At the r2SCAN+rVV10 level, SnS-structured monolayer SiTe (optimized from a polar starting geometry) (remark: not checked against measurements; another form is lower than the polar one) shows an armchair-direction cell parameter of 4.324 Å, a lattice period along the zigzag axis of 4.071 Å, a thickness measured from the bottom atomic plane to the top atomic plane of 2.87 Å and a polar displacement of the metal atoms along the armchair direction of 0.353 Å.